Simulation summary

crystal  symmetry  case  theory  remark  result
SrMgPd  -  (100) surface slab, about 8 Å thick, with Si for the outermost Pd  r2SCAN  -  vacuum work function 3.67 eV
LuBiO4  P2/c, no. 13  (001)-oriented surface, 10.8 Å film  HSE06  -  theoretical electronic band gap 2.56 eV
Au5Cu4Ge  P4/mmm  -  PET-OMat-S (machine-learned potential)  -  average volume per atom 15.6 Å³ per atom
Ti5NbZn6  Immm, no. 71  -  HSEsol  -  density of states within about 0.4 eV of the Fermi energy 0.403 states/eV per atom; spin polarization around the Fermi energy 12.42 %; largest local magnetic moment (spin contribution) 0.867 μB
Pb4SnS3Se2  Cm, no. 8  Bi_Se center (next to 6 Pb), 1 in 6  r²SCAN-L  -  theoretical widest DOS gap near the Fermi level E_F 0.266 eV; theoretical electronic gap between occupied and empty levels 0.000 eV
spinel Mg2VO4  -  -  optB86b-vdW+U  -  density of states within about 0.4 eV of the Fermi energy 0.351 states/eV per atom; spin polarization around the Fermi energy 100 %; largest local magnetic moment (spin contribution) 1.113 μB
ordered Hf0.5Zr0.5NbN2  P3m1, no. 156  -  r2SCAN  -  density of states within about 0.4 eV of the Fermi energy 0.258 states/eV per atom
Na3GaF6  R-3, no. 148  Ge_Ga center, 1 in 4  PBEsol  -  net spin magnetization integrated over the cell 1 μB; largest local magnetic moment (spin contribution) 0.275 μB
Lu6Zn5Si  Cmmm  -  MACE-MPA-0 (machine-learned potential)  -  elastic-constant Debye temperature T_D 213.3 K
chalcopyrite CuInTe2  -  Bi_Cu center, 1 in 8  optB88-vdW  doubtful: it includes the strain energy of another functional's geometry  energy of substitution 1.74 eV
MgMnTeSe  Pmm2, no. 25  -  WC  -  magnetic moment per atom 1.25 μ_B/atom
Ba2Mg2ScBi4  C2/m, no. 12  (001)-oriented surface, 14.4 Å film  PBEsol  -  density of states within about 0.2 eV of the Fermi energy 0.170 states/eV per atom
LiF2H  P63/mmc, no. 194  -  r2SCAN  -  unit-cell parameter a 2.937 Å; unit-cell parameter c 8.745 Å
CaPtAs  P-6m2, no. 187  (11-20)-oriented surface, 8.4 Å film  r2SCAN  -  density of states within about 0.2 eV of the Fermi energy 0.633 states/eV per atom
Ti2CoIn  C2/m  (100) surface, 6.2 Å film  HSEsol  -  vacuum work function 3.16 eV
Ca2Ir2Al3  C2/m, no. 12  -  r²SCAN+rVV10  -  average volume per atom 19.7 Å³ per atom
AgCuAl6  Fm-3m  Co substituting for Cu, 1 in 4  WC  doubtful: it includes the strain energy of another functional's geometry  energy of substitution -0.39 eV
Sc4GeAs2Se  P2/m  Ti substituting for Sc (next to 3 As, 1 Ge and 2 Se), 25% Ti  HSE06  -  density of states within about 0.4 eV of the Fermi energy 0.260 states/eV per atom
TiS3  P21/m, no. 11  Au_Ti center, 1 in 8  rVV10  doubtful: the moment doesn't fit the electron count, so bands are partly filled on this k-mesh  net spin magnetization integrated over the cell 0.785 μB; largest local magnetic moment (spin contribution) 0.158 μB
Ge6SiC  Cm, no. 8  (010)-oriented surface, 7.5 Å film  optB88-vdW  doubtful: the gap is so narrow that the bands may be crossed or inverted  theoretical electronic band gap 0.12 eV
Ga2AlPSb2  P1, no. 1  -  HSE12s  -  theoretical widest DOS gap near the Fermi level E_F 0.932 eV; theoretical electronic gap between occupied and empty levels 0.932 eV
MnAl5  P6322, no. 182  neutral V_Al center (site 1 of 3), 36-atom cell  PBEsol  -  density of states within about 0.4 eV of the Fermi energy 0.347 states/eV per atom; net spin magnetization integrated over the cell 0.011 μB; largest local magnetic moment (spin contribution) 0.105 μB
Cr4FeAl6  Immm, no. 71  -  mBEEF  not the ground state  magnetic moment per atom 1.21 μ_B/atom
Hg2ZnSTe2  Cm, no. 8  Se_Te center (site 2 of 4), 1 in 12  HSE06  doubtful: it includes the strain energy of another functional's geometry  energy of substitution -0.34 eV
beta-LiPb  -  neutral Li_Pb center, 32-atom cell, Pb-rich  PBEsol+SOC  doubtful: it includes the strain energy of another functional's geometry  E_form 0.56 eV
NbPtCu  P-6m2, no. 187  (11-20)-oriented surface, 10.8 Å film  PBEsol  -  surface energy 2.54 J/m²
MgAg3Ga3  R-3  neutral Ag vacancy, 28-atom cell, from the pure elements  HSE06  doubtful: it includes the strain energy of another functional's geometry  E_form 0.42 eV
Ca2Mn2P2N  C2/m, no. 12  -  PBEsol  -  lowest zone-center optical phonon frequency (negative if imaginary) 168.1 1/cm
B2 RuSi  -  Fe_Si center, 1 in 16  r²SCAN+rVV10  -  density of states within about 0.4 eV of the Fermi energy 0.171 states/eV per atom; spin polarization around the Fermi energy -6.71 %; net spin magnetization integrated over the cell 4.287 μB; largest local magnetic moment (spin contribution) 3.344 μB
CrAl12  Im-3, no. 204  (001)-oriented surface, 7.5 Å film  LDA  doubtful  spin polarization around the Fermi energy -15.84 %
In4GeS3  Pmmn, no. 59  -  r2SCAN  -  density of states within about 0.4 eV of the Fermi energy 0.225 states/eV per atom
Cs6Sn2Bi3Sb3  P1, no. 1  -  MS1  doubtful: it includes the strain energy of another functional's geometry  formation energy per atom -0.37 eV/atom